Simulation summary

Task: estimate the rev-vdW-DF2//r²SCAN+rVV10 result for the reaction O-H* + Hf(OtBu)4 → O-Hf(OtBu)3* + tBuOH (Hf(OtBu)4 = tetrakis(tert-butoxo)hafnium) at a full inhibitor layer of acetic acid (bound by AcOH + OH* → C2H3O2* + H2O; 3.4 per nm²), less one molecule per cell, on a-SiO2 slab with 4.1 surface OH per nm² (1.45 nm² cell) (remark: not checked against measurements; an unconfirmed saddle; one patch of a glass that a learned potential made; the slab has a lower form).
Answer: TS energy relative to separated reactants -0.55 eV and transition-state energy relative to the adsorbed state 0.37 eV